{"compound": "β-NaFeO2-type MgN2Si", "system": "(0 1 0)-oriented surface, d_slab = 16.2 Å", "method": "PBEsol", "ionization energy [eV]": 5.5}